Calculations on the (101) surface plane of Zr4CuAs (space group P4/mcc) (8.3-Å-thick slab) with HSE06 (remark: doubtful: it includes the strain energy of another functional's geometry) yield a surface energy of 1.72 J/m^2.
Calculations on the point defect Au_Pb (site 7 of 7) in Pb7S4Se3 (space group Cm) (1 of 21 replaced) with r2SCAN+rVV10 (remark: doubtful: it includes the strain energy of another functional's geometry) yield a substitutional energy of 2.34 eV.
With r2SCAN+rVV10, we obtain for the (100) surface plane of BaCrO4 (space group Cmcm) (7.7-Å-thick slab) a calculated minimum direct band gap of 3.211 eV. Measurements on bulk BaCrO4 (Pnma) find a band gap of 2.63 eV.
Calculations on the point defect W_Nb (14-fold site) in Ti2Nb5Mo (space group I4/mmm) (1 of 20 replaced) with PBEsol yield a DOS within ~0.4 eV of E_F of 1.406 states/eV per atom.
Calculations on ordered Sn0.25Si0.25Ge0.5 (space group Pmc2_1) with HSE06 yield a calculated largest energy gap near the Fermi level of 0.384 eV and a calculated HOMO-LUMO gap of 0.384 eV.
With r2SCAN, we obtain for a neutral Ne interstitial in K4Ta3BiO12 (space group Im-3m) (40-atom cell) a max. displacement of host atoms of 0.294 Å.
With r2SCAN+SOC, we obtain for the (001) surface plane of Ti2Sn (space group I4/mmm) (18.0-Å-thick slab) a WF of 3.55 eV.
With MGGAC, we obtain for LiGaSe2 (space group I-42d) a strong-absorption edge at α = 10 × 10⁴ cm⁻¹ of 4.072 eV, a reflectivity at 589 nm of 15.68 %, a refractive index at a wavelength of 589 nm of 2.311, an imaginary part of the refractive index at 589 nm of 0.000, a refractive index at a wavelength of 193 nm of 2.422 and an imaginary part of the refractive index at 193 nm of 1.522.
Calculations on K3Au3As2 (space group R-3m) with HSE06 yield an elastic modulus C44 of 10.20 GPa, a VRH Poisson's ratio of 0.332, a longitudinal wave speed c_L in a polycrystal of 2.370 km/s, a S-wave velocity of the polycrystalline material of 1.188 km/s and a θ_D from the mean sound velocity of 129.9 K.
With HSE06, we obtain for the point defect Ga_Al (site 2 of 3) in FeAl6 (space group Cmcm) (1 of 24 replaced) a substitutional energy of 0.17 eV.
Calculations on a sheet of VSe2 (space group Cmce) (1 layer) with r2SCAN+D3(BJ) yield a largest local magnetic moment (spin contribution) of 1.113 Bohr magnetons.
With SevenNet-0 (machine-learned potential), we obtain for Ru2PtNi (space group R3m) an elastic modulus C44 of 33.49 GPa, a VRH Poisson's ratio of 0.419, a longitudinal wave speed c_L in a polycrystal of 5.060 km/s, a S-wave velocity of the polycrystalline material of 1.885 km/s and a θ_D from the mean sound velocity of 267.8 K.
Calculations on TiMo2Si5Ge (space group C2) with HSE06 yield a calculated E_gap of 0.00 eV.
With r2SCAN, we obtain for ScFe8Al3 (space group P3m1) an a-axis length of 4.861 Å and a cell parameter along the c axis of 7.846 Å.
With HSE06, we obtain for the neutral point defect V_Ru (next to 12 Mn, 3 Nb and 1 Ru) in NbMn8Ru3 (space group P3m1) (36-atom supercell) a DOS within ~0.4 eV of E_F of 0.699 states/eV per atom.
With r2SCAN, we obtain for the point defect Na_Ag (site 1 of 3) in Ag2SnSe3 (space group Fdd2) (1 of 8 replaced) (remark: doubtful: it includes the strain energy of another functional's geometry) a substitutional energy of -1.84 eV.